Simulation summary

compound	space group	functional	result	observed
C2ScV	R-3m	r2SCAN	density ρ 4.77 g cm⁻³; energy above the lowest-energy combination of other phases 81 meV atom⁻¹; E_coh 6.55 eV/atom; DOS at the Fermi level 0.18 per eV per atom	-
BeCu2Se4Si	I-42m	r2SCAN	density ρ 5.06 g cm⁻³; energy above the lowest-energy combination of other phases 37 meV atom⁻¹; E_coh 3.77 eV/atom	-
Au2CdO4	I41/a	r²SCAN+rVV10	density ρ 10.81 g cm⁻³; energy above the lowest-energy combination of other phases -132 meV atom⁻¹; E_coh 3.54 eV/atom	-
CaF3Li	R3c	r2SCAN	density ρ 3.02 g cm⁻³; energy above the lowest-energy combination of other phases 78 meV atom⁻¹; E_coh 5.00 eV/atom	-
Na3Pt3Sb2	R-3m	r2SCAN	density ρ 8.45 g cm⁻³; E_coh 3.65 eV/atom; DOS at the Fermi level 0.35 per eV per atom	-
F8OsSr	P-42m	r2SCAN	density ρ 5.67 g cm⁻³; energy above the lowest-energy combination of other phases 98 meV atom⁻¹; E_coh 4.20 eV/atom	-
Cl4Tc	Cmmm	r²SCAN+rVV10	density ρ 3.36 g cm⁻³; E_coh 3.36 eV/atom	Cl4Tc (Pbca): density = 3.3 g/cm³
AgO4Re scheelite	-	PBE	density ρ 6.58 g cm⁻³; energy above the lowest-energy combination of other phases -94 meV atom⁻¹; E_coh 5.10 eV/atom	density = 7.05 g/cm³ (298 K)
Cs2N4WZr	I-4	PBE	density ρ 5.62 g cm⁻³; energy above the lowest-energy combination of other phases -32 meV atom⁻¹; E_coh 5.45 eV/atom	-
Co2O7V2	C2/m	PBE	density ρ 4.13 g cm⁻³; energy above the lowest-energy combination of other phases 58 meV atom⁻¹; E_coh 5.61 eV/atom	-
ullmannite-type PdSbSe	-	PBE	density ρ 7.70 g cm⁻³; energy above the lowest-energy combination of other phases -61 meV atom⁻¹; E_coh 3.42 eV/atom; DOS at the Fermi level 0.45 per eV per atom	density = 8.09 g/cm³ (milotaite, calculated from X-ray cell)
CMgMn3	P4mm	r2SCAN	density ρ 4.99 g cm⁻³; energy above the lowest-energy combination of other phases 6 meV atom⁻¹; E_coh 3.86 eV/atom; DOS at the Fermi level 0.34 per eV per atom	-
CsF6VZn	Imma	r2SCAN	density ρ 4.26 g cm⁻³; energy above the lowest-energy combination of other phases -22 meV atom⁻¹; E_coh 4.42 eV/atom	-
Cl12ScTi5	P1	r²SCAN+U+rVV10	density ρ 2.88 g cm⁻³; energy above the lowest-energy combination of other phases 25 meV atom⁻¹	-
BMgNi	P6222	r2SCAN	density ρ 4.66 g cm⁻³; energy above the lowest-energy combination of other phases 131 meV atom⁻¹; E_coh 4.35 eV/atom; DOS at the Fermi level 0.40 per eV per atom	-
H4P2	P21/c	r²SCAN+D4	density ρ 1.35 g cm⁻³; energy above the lowest-energy combination of other phases 10 meV atom⁻¹	-
F4InNa	P2/c	r2SCAN	density ρ 4.25 g cm⁻³; E_coh 4.05 eV/atom	-
MoClF2	Cc	r²SCAN+U	density ρ 4.15 g cm⁻³; energy above the lowest-energy combination of other phases 67 meV atom⁻¹	-
Ga3MnZr5	P63/mcm	r2SCAN	density ρ 6.86 g cm⁻³; energy above the lowest-energy combination of other phases 79 meV atom⁻¹; E_coh 4.93 eV/atom; DOS at the Fermi level 0.74 per eV per atom	-
BiCsF6Rb2	R3	r2SCAN	density ρ 4.55 g cm⁻³; energy above the lowest-energy combination of other phases 10 meV atom⁻¹; E_coh 3.80 eV/atom	-
CoMn2NiSb2	P-4m2	PBE	density ρ 7.78 g cm⁻³; energy above the lowest-energy combination of other phases 10 meV atom⁻¹; E_coh 3.96 eV/atom; DOS at the Fermi level 0.39 per eV per atom	-
AgF8Mo	P21	r²SCAN+U	density ρ 3.29 g cm⁻³; energy above the lowest-energy combination of other phases 39 meV atom⁻¹	-
Cs2Fe2WO7	C2	PBE	density ρ 4.36 g cm⁻³; energy above the lowest-energy combination of other phases 35 meV atom⁻¹; E_coh 5.26 eV/atom	-
Ca3Ga2N4	C2/c	r2SCAN	density ρ 4.27 g cm⁻³; energy above the lowest-energy combination of other phases -36 meV atom⁻¹; E_coh 4.39 eV/atom	density = 4.211 g/cm³ (α, monoclinic, X-ray density)